Computed values

Cu$_3$MgScSe$_4$ in P$\bar{4}$3m, #215; r²SCAN; V$_{zz}$ at the Se nucleus: -5.63 ×10²¹ V/m²; Se quadrupolar asymmetry parameter η$_Q$: 0.00
MgPd6In in P-6m2; r²SCAN; V$_{zz}$ at the Mg nucleus: -0.07 ×10²¹ V/m²; Mg quadrupolar asymmetry parameter η$_Q$: 0.00; magnitude of the Mg quadrupole coupling constant: 0.360 MHz; highest nuclear quadrupole resonance frequency of magnesium: 0.108 MHz; V$_{zz}$ at the In nucleus: -0.01 ×10²¹ V/m²